{"compound": "Sm9Ga4", "space_group": "I4/m", "system": "(100) surface, ending in Sm over Sm and SmGa", "method": "DFT-r2SCAN", "work function [eV]": 3.1}
{"compound": "tetragonal ZnPt2PdMg2Sc2(100) surface", "space_group": "P-4m2, #115", "system": "terminated by ScMgPtZn over ScMgPdPt", "method": "DFT-r2SCAN", "work function [eV]": 4.0}
{"compound": "cubic InCa6O8(100) surface", "space_group": "Fm-3m, #225", "system": "terminated by O over Ca4O2", "method": "DFT-r2SCAN", "work function [eV]": 4.5}
{"compound": "hexagonal Ru7B3(10-11) surface", "space_group": "P63mc, #186", "system": "terminated by 3 Ru over Ru2B2", "method": "DFT-r2SCAN", "work function [eV]": 4.7}